We ran hybrid DFT (HSE06) on tetragonal Sr2CrSnO6 (P4/mmm) and found that its maximum absolute site-projected moment within Cr spheres is 1.66 Bohr magnetons. When the 57Fe Mössbauer parameters of orthorhombic FeAsP (Pmn2_1) is calculated with DFT (r2SCAN), the isomer shift (IS) at the Fe site relative to α-Fe is 0.14 mm/s, the Fe quadrupole splitting is 1.97 mm/s, the electric field gradient Vzz at Fe is 10.3 ×10²¹ V/m² and the η of the EFG at Fe is 0.98. We ran DFT (r2SCAN) on tetragonal Hf2Bi (I4/mmm) and found that its electron occupation of the 5d subshell per hafnium atom is 3.1, its occupied Hf 5d band centre relative to EF is -2.06 eV, its electron occupation of the 6s subshell per bismuth atom is 1.6, its occupied Bi 6s band centre relative to EF is -12.01 eV, its electron occupation of the 6p subshell per bismuth atom is 3.5 and its occupied Bi 6p band centre relative to EF is -3.87 eV. We ran r2SCAN+U on cubic AgCu3Ni4O12 (Im-3) and found that its unscreened Drude plasma energy is 1.73 eV, its LSPR quality factor −ε′/ε″ (λ = 633 nm) is 0.03, its opaque-surface solar absorptance α_sol is 54 %, its luminous transmittance T_lum for a 10 nm thin film is 52 % and its average interband ε₂ between 800 and 2500 nm is 21. When K2CdTl3 (Cm) is calculated with DFT (r2SCAN), the shortest Cd–Tl distance is 3.03 Å, the smallest thallium–thallium separation d_min is 3.09 Å, the shortest K–Tl distance is 3.60 Å and the shortest K–Cd distance is 3.62 Å. We ran DFT (r2SCAN) on La2YS3 (I4/mmm) and found that its hyperbolic spectral bandwidth Δ(ħω) is 0.00 eV and its average interband ε₂ between 800 and 2500 nm is 7.9. When AsSCl (P21/c) is calculated with r2SCAN+rVV10 shifted to the HSE06 gap, the direct absorption edge (α = 1 μm⁻¹) is 3.22 eV, the theoretical E_onset − Eg is 0.25 eV, the direct absorption edge (α = 10 μm⁻¹) is 3.88 eV, the coefficient of direct absorption for 589 nm light is 0.00 per μm and the photovoltaic efficiency limit of a 0.5 μm film from direct optical transitions is 2.5 %. When monoclinic SrHAsO4 (P2/c) is calculated with DFT (r2SCAN), the mean atoms-in-molecules (AIM) charge on Sr is 1.70 e, the mean atoms-in-molecules (AIM) charge on H is 0.63 e, the mean atoms-in-molecules (AIM) charge on As is 2.81 e and the mean atoms-in-molecules (AIM) charge on O is -1.28 e. We ran DFT (r2SCAN) on La2Au2In (P4/mbm) and found that its La 5d contribution to N(EF) in states per eV per La atom is 0.93, its La 4f contribution to N(EF) in states per eV per La atom is 0.11, its Au 5d contribution to N(EF) in states per eV per Au atom is 0.060, its In 5s contribution to N(EF) in states per eV per In atom is 0.030 and its In 5p contribution to N(EF) in states per eV per In atom is 0.61. When rhombohedral SrSc(BO3)2 (R-3) is calculated with DFT (r2SCAN), the average Bader volume per Sr atom is 17.2 Å^3, the average Bader volume per Sc atom is 8.3 Å^3, the average Bader volume per B atom is 1.6 Å^3 and the average Bader volume per O atom is 15.6 Å^3. When tetragonal RhPd12Cu3 (P4/mmm) is calculated with DFT (r2SCAN), the magnetic moment is 0.26 Bohr magnetons per atom. When tetragonal Fe3Pt (I4/mmm) is calculated with DFT (r2SCAN), the product of resistivity and electron mean free path along the least favourable axis is 9.86 ×10⁻¹⁶ Ω m² and the spin polarization of the current is 53 %. We ran DFT (r2SCAN) on trigonal Ti4Au2CN (P-3m1) and found that its imaginary part of the dielectric constant due to interband transitions at 0.5 eV is 65, its imaginary part of the dielectric constant due to interband transitions at 0.75 eV is 65, its imaginary part of the dielectric constant due to interband transitions at 1 eV is 57, its imaginary part of the dielectric constant due to interband transitions at 1.25 eV is 34, its imaginary part of the dielectric constant due to interband transitions at 1.5 eV is 25 and its imaginary part of the dielectric constant due to interband transitions at 2 eV is 17. When monoclinic PbBeSiO4 (Cm) is calculated with hybrid DFT (HSE06), the theoretical direct band gap is 5.51 eV, the theoretical Eg^SOC is 4.88 eV and the theoretical direct gap Eg,dir with spin-orbit coupling included is 5.04 eV. We ran r2SCAN+rVV10 on TlPuH2Cl8 (P-1) and found that its mean atomic volume is 27.3 Å³/atom. When cubic Ba2SrSeO6 (Fm-3m) is calculated with DFT (r2SCAN), the highest O NQR frequency is 2.52 MHz.